Calculated properties

Compound; Space group; Case; Functional; ω_p,intra [eV]
Ti4CNF4; P2/m, no. 10; -; r²SCAN+rVV10, from the optical spectrum; 3.49
NaLi3Ba2As3; P-62m; -; r²SCAN+rVV10, from the optical spectrum; 1.95
YNiSi2; Cmcm; wavelength: 633, thickness: 10; PBEsol, from the optical spectrum; 4.10
Ir2AgS4; Fd-3m, no. 227; wavelength: 555, thickness: 200; PBEsol, from the optical spectrum; 2.14